Calculated properties

[r2SCAN on r2SCAN+rVV10 geometries] free-standing (1̄11) slab of monoclinic (P21/c) HfO₂ with 6 cation layers, bare, defects per 44 Å²: 2 Sm on Hf and 1 V_O, dopant position: cation layer 2 (surface = 1) (remark: not checked against measurements): solution energy (taking up bixbyite Sm2O3 and giving off monoclinic HfO2) = 0.557 eV per Sm, doping-induced change in the vacuum level difference (dopant-side surface minus opposite surface) = 0.03 eV